{"compound": "BaAu2InBi", "space_group": "I-4m2", "method": "HISS+SOC", "density of states within about 0.2 eV of the Fermi level [states/eV per atom]": 0.407}
{"compound": "ordered Zr0.5Ti0.5Se2", "space_group": "P2/m", "system": "Cl substituting for Se (Cl_Se) (next to 1 Ti and 2 Zr), substituted fraction x = 1/16", "method": "PET-OMat-S (machine-learned potential)", "remark": "doubtful: it includes the strain energy of another functional's geometry", "substitution energy [eV]": -1.10}
{"compound": "HfZr3Ta2W2Si4", "space_group": "Pm", "method": "MACE-MPA-0 (machine-learned potential)", "bulk modulus [GPa]": 193}
{"compound": "TiNiSnS3", "space_group": "P21/m", "method": "r²SCAN+rVV10", "formation energy [eV/atom]": -0.96}
{"compound": "ScMo2Al3In", "space_group": "Fmm2", "method": "GGA-PBEsol", "formation energy [eV/atom]": -0.25}
{"compound": "SiGe5C4", "space_group": "Cm", "method": "PET-OMat-S (machine-learned potential)", "shear modulus (Hill average) [GPa]": 108.6, "Young's modulus (Hill average) [GPa]": 258.5, "highest zone-centre vibration of the computed cell [cm⁻¹]": 742.4, "energy of mixing from Ge3C2 and Si3C2 in the Imm2 structure [meV/atom]": -20.41, "Poisson's ratio (Hill average)": 0.190, "Vickers hardness (empirical estimate) [GPa]": 16.40}
{"compound": "HfAg", "system": "(001) film, about 13 Å thick, with zirconium in place of the outermost hafnium", "method": "HSE06 hybrid DFT", "density of states within about 0.2 eV of the Fermi level [states/eV per atom]": 0.803}
{"compound": "Ag2Al (100)", "space_group": "P4/nmm", "system": "10.0-Å-thick slab", "method": "HSE06 hybrid DFT", "remark": "doubtful: it includes the strain energy of another functional's geometry", "surface energy [J/m2]": 0.91}
{"compound": "Ga4NP2Sb (11-20)", "space_group": "P3m1", "system": "3.8-Å-thick slab", "method": "HSE06 hybrid DFT", "electron affinity [eV]": 3.32}
{"compound": "Ag6Sn5", "space_group": "C2/m", "system": "neutral Sn vacancy (V_Sn) (4-fold site), 33-atom cell, Ag-rich growth conditions", "method": "DFT-LDA", "remark": "doubtful: it includes the strain energy of another functional's geometry", "formation energy [eV]": 1.08}
{"compound": "ordered Hf0.5Ti0.5V5", "space_group": "C2/m", "method": "GGA-PBEsol", "remark": "doubtful: the cell and its end members may not have kept one structure", "energy of mixing from TiV5 and HfV5 in the Cmmm structure [meV/atom]": 3.876}
{"compound": "Hg2SrZnO4", "space_group": "P2/m", "method": "r²SCAN+D3(BJ)", "volume [Å³/atom]": 16.2}